First-principles data

crystal & symmetry & system & theory & result & experiment \\
\hline
Mo1 N2 Zn1 & P63mc, #186 & temperature: 300 & Boltzmann equation in r2SCAN & mean lattice thermal conductivity in r2SCAN at 300 K 18.4 W/(m K); mean width of the phonons, as a share of their frequency, at 300 K by the Boltzmann equation in r2SCAN 1.4 %; share of the lattice thermal conductivity that is tunnelling between modes at 300 K by the Boltzmann equation in r2SCAN 1 % & - \\
Al1 Li1 Lu2 & Fm-3m, #225 & - & r²SCAN & phonon-limited resistivity at 300 K 39.0 μΩ cm & - \\
N1 O1 P1 & Pna21, #33 & - & HSE06, of the electrons alone, at long wavelengths & birefringence 0.185; refractive index 1.712 & - \\
C1 Os5 Re2 & P-6m2, #187 & - & r²SCAN & density 21.16 g/cm³; cohesive energy 7.92 eV/atom; states at Fermi level 0.509 per eV per atom & - \\
K1 Li1 O1 & P63/mmc, #194 & - & a calculation of effective masses (r2SCAN on HSE06's structure, without spin-orbit coupling) & hole mass in the lightest direction 1.94 mₑ; hole mass in the heaviest direction 8.46 mₑ; holes' distance to the next band at their edge 0.00 eV; electrons' least distance to the next band, among the states near their edge 1.87 eV; holes' least distance to the next band, among the states near their edge 0.00 eV & - \\
Al4 Ca1 Zr1 & R-3m, #166 & - & r²SCAN & volume 19.2 Å³/atom & - \\
Bi1 In3 Li1 & P4mm, #99 & wavelength: 532, thickness: 10 & r2SCAN+rVV10 & least plasma energy over polarisations 2.90 eV; ratio of the second-greatest to the greatest of the three principal plasma energies 1; reflectance at 532 nm 88 %; plasmonic quality −ε1/ε2 at 532 nm 3.07; lightness L* 95; redness a* 0.00 & - \\
YZr2 & P6/mmm & - & PBEsol with the coupling to phonons & Sommerfeld coefficient γ 12.28 mJ/(mol K²) & - \\
ringwoodite (Mg2SiO4) & - & temperature: 300, bands: hse06, carriers: electrons, doping: 19 & strained cells' stresses (r2SCAN) & longitudinal modulus, as AMSET was given it 363 GPa & - \\
Au1 F4 Rb1 & I4/mcm, #140 & - & r²SCAN & density 5.23 g/cm³; energy above competing phases -100 meV/atom; cohesive energy 3.24 eV/atom & density = 5.25 g/cm³ (KBrF4 type, powder, X-ray density) \\
YBF & R-3m & - & r2SCAN+rVV10 & volume 12.9 Å³/atom & - \\
Cd1 Hg2 O6 S1 & P-1, #2 & - & r2SCAN+rVV10 & net magnetic moment 0.00 μB/atom & - \\
Zr5Rh3N & P63/mcm & - & r²SCAN & formation energy -0.99 eV/atom & - \\
Ba1 C1 Cl1 N1 S1 & P21/m, #11 & - & HSE & calculated least direct gap 5.40 eV; density 3.20 g/cm³; energy above competing phases 124 meV/atom & - \\
1T-Lu2CCl2 & - & - & HSE & calculated band gap 1.65 eV & - \\
Cs1 K2 Sb1 & Fm-3m, #225 & - & HSE & calculated band gap 1.77 eV & band gap = 1.0 eV (cubic, AlCu2Mn type, p-type) \\
Ag5 Au3 S4 & R-3m, #166 & - & r²SCAN & volume 20.4 Å³/atom & - \\
2M-WS2 & C2/m & - & r2SCAN+rVV10 & net magnetic moment 0.00 μB/atom & - \\
Cs1 P2 Pt2 & I4/mmm, #139 & - & r²SCAN & formation energy -0.58 eV/atom & - \\
As3 H2 Na7 & I4/mmm, #139 & - & GGA-PBEsol & density 2.45 g/cm³ & - \\
Au3 K1 S2 & P-3m1, #164 & - & r2SCAN+rVV10, averaged at 300 K & mean hole mass 0.46 mₑ & - \\
Cu2 Li4 S3 & Fmmm, #69 & - & r2SCAN+D4 & density 2.89 g/cm³; energy above competing phases 43 meV/atom & - \\
F4 Na1 Pr1 & P3, #143 & temperature: 300 & self-consistent phonons (a learned potential corrected by r2SCAN+rVV10, on DFT's structure as the potential relaxed it when warm) & lowest static frequency in the superlattice at 300 K by SCPH in a potential corrected to r2SCAN 48 cm⁻¹; static frequency of the softest mode that doubles the cell at 300 K by SCPH in a potential corrected to r2SCAN 48 cm⁻¹; static frequency of the lowest optical mode at Γ at 300 K by SCPH in a potential corrected to r2SCAN 66 cm⁻¹; static frequency of the lowest optical mode at Γ, if it's polar, at 300 K by SCPH in a potential corrected to r2SCAN 66 cm⁻¹; anharmonicity σ at 300 K by SCPH in a potential corrected to r2SCAN+rVV10 0.26; volume at 300 K by SCPH in a potential corrected to r2SCAN 13.50 Å³ per atom & - \\
C2 Cr1 Sc1 & P63/mmc, #194 & - & r2SCAN, from the optical spectrum & plasma energy of the free electrons 3.41 eV & - \\
NiAl & P213 & - & r²SCAN & resistivity at 300 K of a square wire 8 nm wide in r2SCAN 57.6 μΩ cm & - \\
Sc2Hf2N2S3 & R-3m & wavelength: 633, thickness: 10 & r2SCAN, from the optical spectrum & plasma energy of the free electrons 1.83 eV & - \\
Au2P3 & C2/m & - & r2SCAN, for the best-conducting or the mean polarisation & photon energy at which transitions between bands give an ε2 of 1 for the best-conducting or the mean polarisation 0.38 eV & - \\
Ga1 Ru1 Y5 & P-1, #2 & - & r²SCAN & spin polarisation of the current, negative for the minority spin 0.0 %; lowest plasma frequency of any direction 1.04 eV; highest plasma frequency of any direction 1.80 eV; resistivity times mean free path 40.9 10⁻¹⁶ Ω m²; resistivity times mean free path, along the best axis 31.6 10⁻¹⁶ Ω m²; resistivity times mean free path, along the worst axis 75.0 10⁻¹⁶ Ω m² & - \\
Al2 La1 Si2 & P-3m1, #164 & - & GGA-PBEsol & net magnetic moment 0.00 μB/atom & - \\
Mg1 Pt1 Sn1 & F-43m, #216 & - & GGA-PBE & density 8.74 g/cm³; energy above competing phases -24 meV/atom; cohesive energy 4.07 eV/atom; states at Fermi level 0.44 per eV per atom & - \\
ordered Li2Br1.5Cl1.5O3 & Pm, #6 & - & r2SCAN+rVV10 & density 2.44 g/cm³; cohesive energy 2.80 eV/atom & - \\
As2 Cs1 Pd1 Tl1 & Cmcm, #63 & - & r2SCAN+rVV10 & lowest optical vibration at Γ 28 cm⁻¹; highest vibration at Γ, with the longitudinal shift 285 cm⁻¹ & - \\